Simulation summary

| crystal | space group | theory | remark | formation energy from the elements [eV per atom] |
|---|---|---|---|---|
| Mg4Zn3O7 | Cm, No. 8 | LDA | doubtful: it includes the strain energy of another functional's geometry | -2.65 |
| Ga2Al2N3P | Pm | PBEsol | - | -0.74 |